Calculated properties

Formula, Symmetry, Theory, Remark, ΔE_f [eV per atom]
cubic Na9PTe3, Pm-3m, r²SCAN, -, -0.90
tetragonal Sn3CuNd, I4mm, MACE-MPA-0 (machine-learned potential), not the ground state, -0.27